Calculated properties

| Formula | Space group | Method | Result |
|---|---|---|---|
| Co₅Si₃ | No. 193 | r²SCAN | bulk modulus 197 GPa |
| AcAgO₂ | No. 194 | r2SCAN shifted to the HSE06 gap | direct-transition absorption onset at α = 1 × 10⁴ cm⁻¹ 4.45 eV; computed absorption onset relative to the band gap 0.50 eV; direct-transition absorption onset at α = 10 × 10⁴ cm⁻¹ 4.61 eV; coefficient of direct absorption for 589 nm light 0.00 per μm; ideal solar conversion efficiency of a 0.5 micron thick PV cell without phonon-assisted absorption 0.0 % |
| CrW₂TeO₁₂ | No. 1 | HSE | computed electronic band gap 3.1 eV |
| CsKAgF₆ | No. 5 | r²SCAN | ΔE to next VB (same spin) 1.17 eV; absolute energy difference between the majority- and minority-spin VBMs 1.03 eV |
| NaCuTiSe₃ | No. 11 | r2SCAN shifted to the HSE06 gap | refractive index extrapolated to infinite wavelength 3.27; electronic part of the relative permittivity (εel) 10.7; n at 589 nm 3.33; zero-frequency electronic birefringence Δn(0) 0.832; birefringence at 589 nm 0.610; direct-transition absorption onset at α = 1 × 10⁴ cm⁻¹ 0.86 eV |
| Mg₅Pd₆Cu | No. 71 | r²SCAN | average volume per atom 15 Å³/atom |
| Y₁₁Ru₄In₉ | No. 65 | r²SCAN | Y 4d orbital occupancy per atom 2.0; occupied Y 4d band center relative to the Fermi level -2.06 eV; Ru 4d orbital occupancy per atom 7.5; occupied Ru 4d band center relative to the Fermi level -1.95 eV; In 5s orbital occupancy per atom 1.1; occupied In 5s band center relative to the Fermi level -5.93 eV |
| LiCrV(P₂O₇)₂ | No. 1 | r2SCAN+U | magnetic moment per atom 0.2 μB/atom |